When the CsCl-type TaMo (111) surface is calculated with DFT-r2SCAN, the γ_surf is 3.30 J m⁻².
We ran r2SCAN+U on nickel platinum oxide (NiPtO4) in P2/m (no spin) and found that its ΔEf is -0.66 eV atom⁻¹.
We ran DFT-PBEsol on the Ba-Ni compound BaNi4 in P-3 and found that its shear modulus μ is 19 GPa and its E is 51 GPa.
We ran DFT-r2SCAN on TlAlSiO4 in P63 and found that its ΔEf is -2.70 eV atom⁻¹.